{"compound": "NbHf4N5", "space_group": "R-3m", "method": "GGA-PBE", "remark": "doubtful: it includes the strain energy of another functional's geometry", "E_f [eV atom⁻¹]": -1.5}
{"compound": "HoGd2Cu4Ga4", "space_group": "C2/m", "method": "PBE+U", "E_f [eV atom⁻¹]": -0.4}
{"compound": "magnesium hafnate (MgHfO3)", "space_group": "Pnma", "method": "GGA-PBEsol", "E_f [eV atom⁻¹]": -3.2}
{"compound": "Y5Cr2B7", "space_group": "Cmmm", "method": "GGA-PBE", "E_f [eV atom⁻¹]": 0.0}
{"compound": "Sn4In2CuAg9", "space_group": "Cm", "method": "GGA-PBEsol", "E_f [eV atom⁻¹]": 0.0}
{"compound": "CdAu3", "space_group": "Fm-3m", "method": "GGA-PBEsol", "E_f [eV atom⁻¹]": -0.1}
{"compound": "LiYNCl", "space_group": "R3m", "method": "DFT-LDA", "remark": "doubtful: it includes the strain energy of another functional's geometry", "E_f [eV atom⁻¹]": -1.8}
{"compound": "potassium germanium iodide (KGeI3)", "space_group": "Pm-3m", "method": "r²SCAN", "E_f [eV atom⁻¹]": -0.9}
{"compound": "Al3Pd3Sc2", "space_group": "P-4m2", "method": "GGA-PBEsol", "E_f [eV atom⁻¹]": -0.7}
{"compound": "NbHf2N3", "space_group": "Cmcm", "method": "PET-OMAD-S (machine-learned potential)", "E_f [eV atom⁻¹]": -1.7}
{"compound": "IrRu3", "space_group": "Pmm2", "method": "GGA-PBE", "E_f [eV atom⁻¹]": 0.0}
{"compound": "Al7Co4Rh", "space_group": "Pmmm", "method": "GGA-PBE", "E_f [eV atom⁻¹]": -0.4}
{"compound": "Sn2GeSi", "space_group": "R3m", "method": "GGA-PBEsol", "E_f [eV atom⁻¹]": 0.1}
{"compound": "TlSc2", "space_group": "P63/mmc", "method": "PW91", "remark": "doubtful: it includes the strain energy of another functional's geometry", "E_f [eV atom⁻¹]": -0.3}
{"compound": "TaFeP", "space_group": "Pnma", "method": "GGA-PBE", "E_f [eV atom⁻¹]": -0.9}
{"compound": "Ge5C3", "space_group": "P3m1", "method": "LAK", "remark": "doubtful: it includes the strain energy of another functional's geometry", "E_f [eV atom⁻¹]": 0.6}
{"compound": "In3P2Sb", "space_group": "P3m1", "method": "DFT-LDA", "E_f [eV atom⁻¹]": -0.1}
{"compound": "V2Se3Te", "space_group": "P3m1", "method": "PBE+D3(BJ)", "E_f [eV atom⁻¹]": -0.6}
{"compound": "TiSiC2", "space_group": "R3m", "method": "rev-vdW-DF2", "E_f [eV atom⁻¹]": -0.1}
{"compound": "ZrSi4C5", "space_group": "R3m", "method": "GGA-PBEsol", "remark": "doubtful: it includes the strain energy of another functional's geometry", "E_f [eV atom⁻¹]": -0.1}
{"compound": "Co13Y3B2", "space_group": "P6/mmm", "method": "GGA-PBE", "E_f [eV atom⁻¹]": -0.2}
{"compound": "Ba4PbTi5O15", "space_group": "P4/mmm", "method": "GGA-PBE", "E_f [eV atom⁻¹]": -3.0}
{"compound": "AlGaInSb3", "space_group": "P63mc", "method": "GGA-PBEsol", "E_f [eV atom⁻¹]": -0.1}
{"compound": "Y10MnCd3", "space_group": "P63/mmc", "method": "GGA-PBE", "E_f [eV atom⁻¹]": -0.1}